Computed values

1. BaN4WZr (P2_1/m), neutral zirconium vacancy defect (Vac(Zr)), supercell of 28 atoms: DFT (r2SCAN) net μ_spin per cell 0.000 μB, largest atomic spin magnetic moment 0.501 μB
2. CuIrRu (P4/nmm), (101)-oriented surface, slab thickness = 10.4 Å: DFT (r2SCAN) WF 4.69 eV
3. BiGaGe3Te6 (Cm), neutral germanium vacancy defect (Vac(Ge)) (site 2 of 3), supercell of 33 atoms: r2SCAN+rVV10 average outward displacement of the defect's nearest neighbors -0.017 Å, displacement d_max of the most displaced host atom 0.238 Å
4. Sc5Si3 (P6_3/mcm), copper at the silicon position (Cu(Si)), site fraction 1/12: hybrid DFT (HSE06) (remark: doubtful: it includes the strain energy of another functional's geometry) energy of substitution 2.20 eV
5. copper bismuth oxide (I4/mmm), (100)-oriented surface, slab thickness = 9.8 Å: SevenNet-0 (machine-learned potential) surface formation energy 0.60 J/m²
6. Ag2CoO6TeZn (C2): DFT (PBEsol) volume per atom 13.8 A^3/atom
7. Cd2Pb4SSeSn6Te10 (P1): hybrid DFT (HSE06) (remark: doubtful: it includes the strain energy of another functional's geometry) ΔE_mix vs. Cm CdPb2Sn3Te5Se and Cm CdPb2Sn3Te5S 0.077 meV per atom
8. La6RhCo2 (P-31m), Zr substituting for La, 1 in 18: DFT (PBEsol) density of states within about 0.4 eV of the Fermi energy 1.014 states/eV per atom
9. AgBiF4 (I41md), Pb substituting for Bi, 1 in 4: SCAN+rVV10 net μ_spin per cell 1 μB, largest atomic spin magnetic moment 0.335 μB
10. Mg3Y3AgCuZn (P-6), neutral Zn interstitial, 27-atom cell, from the pure elements: MS0 (remark: doubtful: it includes the strain energy of another functional's geometry) E_form 0.66 eV
11. CoCrTi2 (P4/mmm): hybrid DFT (HSE06) (remark: doubtful: it includes the strain energy of another functional's geometry) heat of formation 0.15 eV/atom
12. Hf5Zr3In2Bi2 (Imm2): DFT (r2SCAN) heat of formation -0.23 eV/atom